DFT results

- hafnium zirconium oxide (HfZrO4) (Pc), W-for-Hf substitution adjacent to a F-for-O substitution, polar orthorhombic phase, alternating Hf/Zr (001) layers, charge state 0, S = 3/2, O site coordinated by 2 Hf and 1 Zr (average distance 2.11 Å), approximately C1 symmetry: r2SCAN on HSE06 geometries total spin-up minus spin-down population of the F atoms 0.07 electrons, total spin-up minus spin-down population of the Hf atoms 0.04 electrons, total spin-up minus spin-down population of the O atoms 0.59 electrons, total spin-up minus spin-down population of the W atoms 2.14 electrons, total spin-up minus spin-down population of the Zr atoms 0.17 electrons
- monoclinic HfO2, Mg-for-Hf substitution adjacent to a F-for-O substitution, q = 0, S = 1/2, 3-fold coordinated O site with a mean Hf–O distance of 2.08 Å, approximate C1 symmetry: HSE06 (remark: this charge is never the stable one) total spin-up minus spin-down population of the F atoms 0.00 electrons, total spin-up minus spin-down population of the Hf atoms -0.03 electrons, total spin-up minus spin-down population of the Mg atoms 0.00 electrons, total spin-up minus spin-down population of the O atoms 1.03 electrons